Simulation summary

r²SCAN gives InZnPd6 (P4/mmm, tetragonal) a D(EF) of 0.90 per eV per atom.
r²SCAN gives Ir6RuFe5 (Immm, orthorhombic) a density of states at the Fermi energy including spin-orbit interaction of 0.67 per eV per atom and an atomization energy per atom with SOC of 5.74 eV/atom.
r2SCAN+rVV10 predicts that In3SbSe6 (P2_1/m, monoclinic) has a me* of 0.62 m_e.
r²SCAN gives CdNaFr2F6 (Fm-3m, cubic) a Js of 0.063 T and a spin polarisation P(EF) of -100 %.